Computed values

r2SCAN predicts that Fr2AgScBr2Cl4 in I4/mmm (remark: without LO-TO splitting) has a highest zone-center phonon frequency of 279 cm⁻¹.

PET-OMAD-S (machine-learned potential) gives Al₃Co₂Ru in P4/mmm (remark: without LO-TO splitting) a highest zone-center phonon frequency of 401 cm⁻¹.

r2SCAN+D3(BJ) predicts that SnTaSSe₃ in P3m1 (shear strain of +3% between the [112̄0] and [11̄00] directions) (remark: without LO-TO splitting) has a highest zone-center phonon frequency of 328 cm⁻¹.

PBEsol predicts that Na₂AsPS₄ in P1 (remark: without LO-TO splitting) has a highest zone-center phonon frequency of 501 cm⁻¹.

HISS predicts that GaMn₄C in I422 (remark: not the ground state; doubtful; without LO-TO splitting) has a highest zone-center phonon frequency of 496 cm⁻¹.

HSE06 gives MnNi7 in Fm-3m (remark: without LO-TO splitting) a highest zone-center phonon frequency of 313 cm⁻¹.

PBEsol gives BeHgZn2S4 in R3m (remark: without LO-TO splitting) a highest zone-center phonon frequency of 591 cm⁻¹.

rVV10 gives Ca₃Sb₂S₄Te₂ in R3̄m ((0001)-plane biaxial strain: -0.75%) (remark: without LO-TO splitting) a highest zone-center phonon frequency of 305 cm⁻¹.

PET-OMAD-S (machine-learned potential) gives Zn₆CdS₇ in R3m (remark: without LO-TO splitting) a highest zone-center phonon frequency of 349 cm⁻¹.

SevenNet-l3i5 (machine-learned potential) predicts that Zr₂Te in P3̄m1 (remark: without LO-TO splitting) has a highest zone-center phonon frequency of 209 cm⁻¹.

PET-OMat-S (machine-learned potential) gives CoMo₂Ta₃ in P4/mmm (remark: without LO-TO splitting) a highest zone-center phonon frequency of 232 cm⁻¹.

r2SCAN predicts that AuCa₂ in Cmce (uniaxial [100] strain of -0.5%) (remark: without LO-TO splitting) has a highest zone-center phonon frequency of 175 cm⁻¹.

HSE06 predicts that TaSi in Cmcm (remark: without LO-TO splitting) has a highest zone-center phonon frequency of 469 cm⁻¹.

PBEsol gives CaRhGeSi2 in I4mm (remark: without LO-TO splitting) a highest zone-center phonon frequency of 377 cm⁻¹.

HSE06 gives W₄VTa₃ in P4/mmm (remark: without LO-TO splitting) a highest zone-center phonon frequency of 306 cm⁻¹.

r2SCAN gives Pt₂Sc₃Mg in P4/mmm (remark: without LO-TO splitting) a highest zone-center phonon frequency of 305 cm⁻¹.

PBEsol predicts that TiWHf₂Si₄ in Pmm2 (remark: without LO-TO splitting) has a highest zone-center phonon frequency of 400 cm⁻¹.

PBEsol predicts that GaZr₃ in P6₃/mmc (remark: without LO-TO splitting) has a highest zone-center phonon frequency of 227 cm⁻¹.

r2SCAN predicts that In3Al2P5 in R3m (remark: without LO-TO splitting) has a highest zone-center phonon frequency of 448 cm⁻¹.

vdW-DF3-opt2 gives TaHfF₆ in Fm3̄m (remark: doubtful: a missing or small moment may come from starting with too little spin, or none; without LO-TO splitting) a highest zone-center phonon frequency of 535 cm⁻¹.

rVV10 gives Sr2H4SeS3 in Cm (-3% uniaxial strain along [001], other dimensions held) (remark: without LO-TO splitting) a highest zone-center phonon frequency of 2576 cm⁻¹.

HSE06 predicts that GaZn₂Sc₃ in P3̄m1 ((0001)-plane biaxial strain: -1.6%) (remark: without LO-TO splitting) has a highest zone-center phonon frequency of 251 cm⁻¹.

PBEsol gives RuCuSrGe₂ in I4̄m2 (remark: without LO-TO splitting) a highest zone-center phonon frequency of 252 cm⁻¹.

PBEsol predicts that CuCo₃NbTa in R3m ((0001)-plane biaxial strain: +1.5%) (remark: without LO-TO splitting) has a highest zone-center phonon frequency of 389 cm⁻¹.